First-principles data

Formula	Symmetry	Theory	Result
Au6GaSn2	#12	r2SCAN	minimum Au–Ga interatomic distance 2.58 Å; minimum Au–Sn interatomic distance 2.74 Å
Rb3TbEr2S6	#12	r2SCAN+rVV10	minimum Er–S interatomic distance 2.73 Å; minimum Tb–S interatomic distance 2.76 Å; minimum Rb–S interatomic distance 3.28 Å
Cs8Fe2O7	P21/c	r2SCAN+U	minimum Fe–O interatomic distance 1.89 Å; minimum Cs–O interatomic distance 2.85 Å
Sn3Se2S	#164	r2SCAN+rVV10	minimum Sn–S interatomic distance 2.91 Å; minimum Sn–Se interatomic distance 2.98 Å
Ti5Ni4P4	#87	r2SCAN	minimum Ni–P interatomic distance 2.23 Å; minimum Ti–P interatomic distance 2.52 Å
Ca3MnTa3N8	R-3m	r2SCAN	minimum Mn–N interatomic distance 2.07 Å; minimum Ta–N interatomic distance 2.11 Å; minimum Ca–N interatomic distance 2.40 Å
Sc13Hf3	#38	r2SCAN	minimum Sc–Hf interatomic distance 3.14 Å; nearest-neighbour spacing d(Sc–Sc) 3.15 Å
Pd5Al2	#72	r2SCAN	minimum Pd–Al interatomic distance 2.46 Å
Ni2In-type dicobalt germanide	-	r2SCAN	minimum Co–Ge interatomic distance 2.33 Å; nearest-neighbour spacing d(Co–Co) 2.45 Å
TiTaRhAu	P4mm	r2SCAN	minimum Ta–Rh interatomic distance 2.63 Å; minimum Ti–Au interatomic distance 2.70 Å
Sc2CoSi2	#55	r2SCAN	minimum Co–Si interatomic distance 2.36 Å; minimum Sc–Si interatomic distance 2.68 Å
MgFeB14	#74	r2SCAN	nearest-neighbour spacing d(B–B) 1.72 Å; minimum Fe–B interatomic distance 2.12 Å; minimum Mg–B interatomic distance 2.38 Å
RbBiO3	#148	r2SCAN	minimum Bi–O interatomic distance 2.12 Å; minimum Rb–O interatomic distance 2.75 Å
Mg2(O2)F5	#65	r2SCAN	nearest-neighbour spacing d(O–O) 1.14 Å; minimum Mg–F interatomic distance 1.94 Å
FeU2S5	#15	r2SCAN	minimum Fe–S interatomic distance 2.47 Å; minimum U–S interatomic distance 2.67 Å
CsK2CoH6	#148	r2SCAN	minimum Co–H interatomic distance 1.55 Å; minimum K–H interatomic distance 2.66 Å; minimum Cs–H interatomic distance 2.86 Å
Y3Mg3ZnGa2	#189	r2SCAN	minimum Mg–Ga interatomic distance 2.82 Å; minimum Mg–Zn interatomic distance 2.82 Å; minimum Y–Ga interatomic distance 3.09 Å
Fr2NiCrS4	P-1	r2SCAN+rVV10	minimum Cr–S interatomic distance 2.15 Å; minimum Ni–S interatomic distance 2.18 Å; minimum Fr–S interatomic distance 3.57 Å
LaSc2Cu4Al	#166	r2SCAN	minimum Cu–Al interatomic distance 2.47 Å; minimum Sc–Cu interatomic distance 2.63 Å; minimum La–Cu interatomic distance 3.20 Å
Pt2FeAl	#47	r2SCAN	minimum Pt–Al interatomic distance 2.68 Å; minimum Pt–Fe interatomic distance 2.68 Å
ThAgAsO	P4/nmm	r2SCAN	minimum Th–O interatomic distance 2.42 Å; minimum Ag–As interatomic distance 2.74 Å
Zr5Mn4In	#123	r2SCAN	minimum Zr–Mn interatomic distance 2.93 Å; nearest-neighbour spacing d(In–In) 3.10 Å
BaCaNiF7	P21/c	r2SCAN+U	minimum Ni–F interatomic distance 1.78 Å; minimum Ca–F interatomic distance 2.19 Å; minimum Ba–F interatomic distance 2.57 Å
TlGaOS	#29	r2SCAN+rVV10	minimum Ga–O interatomic distance 1.88 Å; minimum Ga–S interatomic distance 2.18 Å; minimum Tl–S interatomic distance 2.90 Å